Y₃GeTe₂ (P3̄m1, trigonal), (101̄0) slab, 11.0 Å film by HSE06 => average DOS within approximately ±0.2 eV of the Fermi level 0.372 states/eV per atom